First-principles data

With band alignment in G0W0 (on r2SCAN's bands), we obtain for rock-salt BaTe(100) [Fm-3m, No. 225] a G0W0 ionization potential of 5.56 eV and a one-shot GW electron affinity at the most stable facet of 2.53 eV. Measurements on BaTe (cubic, Fm-3m) find an ionisation energy of 4.8 eV (298 K, photoelectric threshold) and an electron affinity of 1.43 eV (298 K). Calculations on the (001) surface of PbBi5O7(NO3)4F [P1] with band alignment in G0W0 (on r2SCAN's bands) (remark: from the mean of two unlike faces) yield a G0W0 ionization potential of 9.17 eV and an electron affinity from one-shot GW of 6.44 eV. Calculations on the (100) facet of RbNb3O7(O2) [C2/m, No. 12] with G₀W₀@r2SCAN, with the vacuum from r2SCAN yield a G0W0 ionization potential of 5.80 eV and an electron affinity from one-shot GW of 1.68 eV. With band alignment in G0W0 (on r2SCAN's bands), we obtain for BeCO3(114) [P4122, No. 91] a G0W0 ionization potential of 11.72 eV and an electron affinity from one-shot GW of 1.53 eV. Calculations on the (001) surface of SnMoO4F2 [P-1] with band alignment in G0W0 (on r2SCAN's bands) yield a G0W0 ionization potential of 11.16 eV and a one-shot GW electron affinity at the most stable facet of 5.33 eV. Calculations on the (10-14) surface of NaLuTe2 [R-3m] with band alignment in G0W0 (on r2SCAN's bands) (remark: about 1.9 eV less on a face of like energy) yield a G0W0 ionization potential of 5.82 eV and a one-shot GW electron affinity at the most stable facet of 3.34 eV. With band alignment in G0W0 (on r2SCAN's bands), we obtain for (H3O)Hg(HF)F3(0001) [P-3m1, No. 164] a G0W0 ionization potential of 14.40 eV and a one-shot GW electron affinity at the most stable facet of 9.57 eV. Calculations on NaAcTe2(0001) [R-3m, No. 166] with band alignment in G0W0 (on r2SCAN's bands) (remark: about 0.9 eV more on a face of like energy) yield a G0W0 ionization potential of 4.95 eV and a one-shot GW electron affinity at the most stable facet of 2.18 eV. With G₀W₀@r2SCAN, with the vacuum from r2SCAN, we obtain for Ba2SrTi2O7(001) [I4/mmm, No. 139] a G0W0 ionization potential of 4.15 eV and an electron affinity from one-shot GW of 0.41 eV. Calculations on the (010) surface of Nb5V7O30 [P2] with band alignment in G0W0 (on r2SCAN's bands) yield a G0W0 ionization potential of 9.72 eV and a one-shot GW electron affinity at the most stable facet of 6.59 eV. With band alignment in G0W0 (on r2SCAN's bands), we obtain for Ti12GeW2O32(010) [Fmmm, No. 69] (remark: from the mean of two faces 0.3 eV apart; about 0.6 eV less on a face of like energy) a G0W0 ionization potential of 8.37 eV and a one-shot GW electron affinity at the most stable facet of 4.85 eV. With band alignment in G0W0 (on r2SCAN's bands), we obtain for chalcopyrite LiAlTe2(101) (atoms: as cut, against: water) (remark: from the mean of two faces 1.6 eV apart) a G0W0 ionization potential of 5.98 eV, an electron affinity from one-shot GW of 2.24 eV, a CBM energy above the H⁺/H₂ redox level at pH 7 (G₀W₀) of 1.79 eV, a hole driving force for water oxidation (G0W0, pH 7) of 0.72 eV and a lower of the HER and OER driving forces at pH 7 (G0W0) of 0.72 eV. Calculations on Ga7Te10(11-20) [R32, No. 155] with band alignment in G0W0 (on r2SCAN's bands) yield a G0W0 ionization potential of 5.98 eV, an electron affinity from one-shot GW of 4.16 eV, a CBM energy above the H⁺/H₂ redox level at pH 7 (G₀W₀) of -0.14 eV, a hole driving force for water oxidation (G0W0, pH 7) of 0.73 eV and a G₀W₀ minimum band-edge margin for overall water splitting at neutral pH on the lowest-energy surface of -0.14 eV. With band alignment in G0W0 (on r2SCAN's bands), we obtain for NaTlF4(10-10) [P63mc, No. 186] a G0W0 ionization potential of 11.12 eV and a one-shot GW electron affinity at the most stable facet of 5.45 eV. Calculations on Ba2SnB6O6S6(01-15) [R-3, No. 148] with G₀W₀@r2SCAN, with the vacuum from r2SCAN yield a G0W0 ionization potential of 6.28 eV and an electron affinity from one-shot GW of 2.03 eV. With band alignment in G0W0 (on r2SCAN's bands), we obtain for ScSbO4(11-1) [P21/c, No. 14] a G0W0 ionization potential of 9.26 eV and a one-shot GW electron affinity at the most stable facet of 4.56 eV. Calculations on LiAl2SbTe2(001) [I-4m2, No. 119] (atoms: as cut) with band alignment in G0W0 (on r2SCAN's bands) yield a G0W0 ionization potential of 3.60 eV and an electron affinity from one-shot GW of 1.12 eV. Calculations on the (110) surface of Sr2BiAlO6 [P21/c] (against: water) with band alignment in G0W0 (on r2SCAN's bands) (remark: from the mean of two faces 1.9 eV apart; about 1.7 eV more on a face of like energy; a learned potential puts a cut that couldn't be used 0.31 J/m² lower) yield a G0W0 ionization potential of 6.45 eV, an electron affinity from one-shot GW of 3.50 eV and a hole driving force for water oxidation (G0W0, pH 7) of 1.19 eV. Calculations on the (001) surface of In2(O2)F4 [C2/m] with band alignment in G0W0 (on r2SCAN's bands) yield a G0W0 ionization potential of 9.34 eV and an electron affinity from one-shot GW of 4.48 eV. With band alignment in G0W0 (on r2SCAN's bands), we obtain for SnTeO4F2(100) [P21/c, No. 14] (remark: about 2.7 eV less on a face of like energy) a G0W0 ionization potential of 11.06 eV and a one-shot GW electron affinity at the most stable facet of 7.77 eV. Calculations on In4As3P(010) [Pmm2, No. 25] with band alignment in G0W0 (on r2SCAN's bands) yield a G0W0 ionization potential of 5.61 eV and a one-shot GW electron affinity at the most stable facet of 5.05 eV. Calculations on V2W8Mo2O35(001) [C2, No. 5] with band alignment in G0W0 (on r2SCAN's bands) yield a G0W0 ionization potential of 9.95 eV and a one-shot GW electron affinity at the most stable facet of 6.71 eV. With band alignment in G0W0 (on r2SCAN's bands), we obtain for the (20-1) surface of BiZn3O3F5 [P21/m] a G0W0 ionization potential of 9.49 eV and a one-shot GW electron affinity at the most stable facet of 7.01 eV. Calculations on the (010) surface of ZnSbO3F [Cm] with band alignment in G0W0 (on r2SCAN's bands) (remark: a learned potential puts a cut that couldn't be used 0.33 J/m² lower) yield a G0W0 ionization potential of 9.75 eV and a one-shot GW electron affinity at the most stable facet of 6.06 eV. Calculations on PbCdTeO6(0001) [P312, No. 149] (atoms: as cut) with band alignment in G0W0 (on r2SCAN's bands) yield a G0W0 ionization potential of 6.29 eV and an electron affinity from one-shot GW of 3.85 eV. Calculations on the (121) surface of Cs5HI4 [P4/m] (against: Si) with band alignment in G0W0 (on r2SCAN's bands) (remark: about 0.6 eV less on a face of like energy; the crystal distorts in a learned potential) yield a G0W0 ionization potential of 5.48 eV, an electron affinity from one-shot GW of 0.17 eV, a G0W0 hole injection barrier from silicon at the most stable surface of -0.45 eV and a G₀W₀ limiting barrier height for carriers from silicon of -0.45 eV. Calculations on the (01-12) surface of Sc2Cr3O12 [R-3] with band alignment in G0W0 (on r2SCAN's bands) yield a G0W0 ionization potential of 9.49 eV and a one-shot GW electron affinity at the most stable facet of 4.92 eV. With band alignment in G0W0 (on r2SCAN's bands), we obtain for the (0001) surface of Ga2Al2Si11C11O6 [P3m1] a G0W0 ionization potential of 8.37 eV and a one-shot GW electron affinity at the most stable facet of 5.43 eV. With band alignment in G0W0 (on r2SCAN's bands), we obtain for the (001) surface of TiOF2·2H2O [P21] a G0W0 ionization potential of 8.11 eV and a one-shot GW electron affinity at the most stable facet of 2.34 eV. Calculations on Ruddlesden–Popper SrPr2Al2O7(001) (against: Si) with band alignment in G0W0 (on r2SCAN's bands) (remark: 4f levels left out) yield a G0W0 ionization potential of 5.80 eV, an electron affinity from one-shot GW of 0.35 eV, a G0W0 conduction band offset at the most stable surface relative to silicon of 4.27 eV, a G0W0 hole injection barrier from silicon at the most stable surface of -0.13 eV and a G₀W₀ limiting barrier height for carriers from silicon of -0.13 eV. Calculations on (H3O)Cd(HCl)Cl2F(001) [C2/m, No. 12] with band alignment in G0W0 (on r2SCAN's bands) yield a G0W0 ionization potential of 11.09 eV and an electron affinity from one-shot GW of 5.08 eV. Calculations on Ga2P2HCl(010) [Pmn21, No. 31] with band alignment in G0W0 (on r2SCAN's bands) yield a G0W0 ionization potential of 7.44 eV and a one-shot GW electron affinity at the most stable facet of 4.22 eV.